RuSi (space group Pm-3m), Mo on Si's site / PBEsol on r2SCAN geometries (remark: not checked against measurements) / Mo impurity formation energy, referenced to bulk Mo and bulk Si 2.83 eV